Calculated properties

Ca2Pt3Sn5 in Cmc2_1, No. 36 by r²SCAN -> nearest neighbours (Pt–Sn) 2.65 Å, nearest neighbours (Ca–Pt) 2.92 Å, nearest neighbours (Ca–Sn) 3.16 Å
K5NaP2 in P6_3/mmc, No. 194 by r2SCAN+rVV10 -> nearest neighbours (Na–P) 2.65 Å, nearest neighbours (K–Na) 3.29 Å, nearest neighbours (K–P) 3.29 Å
C10H14B2CdCl4N2O4 in P-1 by r2SCAN+rVV10 -> nearest neighbours (H–O) 0.98 Å, nearest neighbours (N–H) 1.03 Å, nearest neighbours (H–C) 1.08 Å, nearest neighbours (B–O) 1.35 Å, nearest neighbours (C–C) 1.38 Å, nearest neighbours (H–Cl) 2.03 Å
AlCa2Ga3Ir4 in P-4m2, No. 115 by r²SCAN -> nearest neighbours (Ir–Ga) 2.48 Å, nearest neighbours (Ir–Al) 2.49 Å, nearest neighbours (Ca–Ga) 3.18 Å
AsPtTe4 in C2/m, No. 12 by r2SCAN+rVV10 -> nearest neighbours (Pt–Te) 2.72 Å, nearest neighbours (As–Te) 2.83 Å
BrO3ScSr2 in P4/nmm, No. 129 by r2SCAN+rVV10 -> nearest neighbours (Sc–O) 1.97 Å, nearest neighbours (Sr–O) 2.39 Å, nearest neighbours (Sc–Br) 3.16 Å
AgAl4Au3Y2 in P-4m2, No. 115 by r²SCAN -> nearest neighbours (Au–Al) 2.46 Å, nearest neighbours (Ag–Al) 2.57 Å, nearest neighbours (Y–Au) 3.27 Å
C12H20O4 in P2_1, No. 4 by r2SCAN+rVV10 -> nearest neighbours (H–O) 0.98 Å, nearest neighbours (C–H) 1.09 Å, nearest neighbours (C–O) 1.42 Å
La4Rh in I4_1/amd, No. 141 by r²SCAN -> nearest neighbours (La–Rh) 2.74 Å
Ag3Zn2 in Immm, No. 71 by r²SCAN -> nearest neighbours (Ag–Zn) 2.72 Å
GeMgPt6 in P4/mmm, No. 123 by r²SCAN -> nearest neighbours (Mg–Pt) 2.77 Å, nearest neighbours (Pt–Ge) 2.77 Å, nearest neighbours (Pt–Pt) 2.77 Å
CaPtP in I41md by r²SCAN -> nearest neighbours (Pt–P) 2.35 Å, nearest neighbours (Ca–P) 3.09 Å
Ca3Rh2Bi3 in Cmcm by r2SCAN+rVV10 -> nearest neighbours (Rh–Bi) 2.68 Å, nearest neighbours (Ca–Rh) 3.20 Å, nearest neighbours (Ca–Bi) 3.25 Å
F6GeInTl in P3m1, No. 156 by r²SCAN -> nearest neighbours (Ge–F) 1.81 Å, nearest neighbours (In–F) 2.91 Å, nearest neighbours (Tl–F) 2.94 Å
Co3FeKO12P3 in Pnnm, No. 58 by r2SCAN+U -> nearest neighbours (P–O) 1.51 Å, nearest neighbours (Co–O) 1.98 Å, nearest neighbours (Fe–O) 2.03 Å, nearest neighbours (K–O) 2.75 Å
Zr2Rh in I4/mmm by r²SCAN -> nearest neighbours (Zr–Rh) 2.85 Å
PScV in Pnma, No. 62 by r²SCAN -> nearest neighbours (V–P) 2.44 Å, nearest neighbours (Sc–P) 2.67 Å
Cs2Se2Zn in Ibam, No. 72 by r2SCAN+rVV10 -> nearest neighbours (Zn–Se) 2.50 Å, nearest neighbours (Cs–Se) 3.58 Å
CaGe2LaPd5 in P4/mmm, No. 123 by r²SCAN -> nearest neighbours (Pd–Ge) 2.47 Å, nearest neighbours (La–Pd) 3.00 Å, nearest neighbours (Pd–Pd) 3.00 Å, nearest neighbours (Ca–Pd) 3.27 Å
Al6Mg2Y in P6/mmm, No. 191 by r²SCAN -> nearest neighbours (Al–Al) 2.60 Å, nearest neighbours (Mg–Al) 3.08 Å, nearest neighbours (Y–Al) 3.12 Å
Rb2MgPu2Se6 in C2/m by r2SCAN+rVV10 -> nearest neighbours (Mg–Se) 2.79 Å, nearest neighbours (Pu–Se) 2.82 Å, nearest neighbours (Rb–Se) 3.42 Å
Ga3Ti3V2 in Immm, No. 71 by r²SCAN -> nearest neighbours (V–Ga) 2.61 Å, nearest neighbours (Ti–V) 2.65 Å, nearest neighbours (Ti–Ga) 2.68 Å
TiV3C in Pnma by r²SCAN -> nearest neighbours (V–C) 2.18 Å, nearest neighbours (Ti–C) 2.34 Å
NOSi2Sr6 in Fm-3m, No. 225 by r2SCAN+rVV10 -> nearest neighbours (Sr–N) 2.52 Å, nearest neighbours (Sr–O) 2.55 Å, nearest neighbours (Sr–Si) 3.58 Å
N6Ra3U2 in I4/mmm, No. 139 by r²SCAN -> nearest neighbours (U–N) 1.99 Å, nearest neighbours (Ra–N) 2.98 Å
In3Mg5 in Cmmm, No. 65 by r²SCAN -> nearest neighbours (Mg–In) 3.07 Å
Ga2NiSc2 in Amm2, No. 38 by r²SCAN -> nearest neighbours (Ni–Ga) 2.42 Å, nearest neighbours (Sc–Ni) 2.71 Å, nearest neighbours (Sc–Ga) 2.77 Å
BaCo2F8Zn in P-1, No. 2 by r2SCAN+U -> nearest neighbours (Co–F) 1.94 Å, nearest neighbours (Zn–F) 2.00 Å, nearest neighbours (Ba–F) 2.57 Å
GaGeNi6 in P4/mmm, No. 123 by r²SCAN -> nearest neighbours (Ni–Ge) 2.49 Å, nearest neighbours (Ni–Ni) 2.49 Å, nearest neighbours (Ni–Ga) 2.50 Å
ErMo6Se8 in R-3, No. 148 by r²SCAN -> nearest neighbours (Mo–Se) 2.52 Å, nearest neighbours (Er–Se) 2.77 Å
CaGaSn2 in I4/mmm, No. 139 by r²SCAN -> nearest neighbours (Ca–Ga) 3.16 Å, nearest neighbours (Sn–Sn) 3.16 Å
V12CoGa3 in Pmmm by r²SCAN -> nearest neighbours (V–V) 2.18 Å, nearest neighbours (V–Co) 2.57 Å, nearest neighbours (V–Ga) 2.61 Å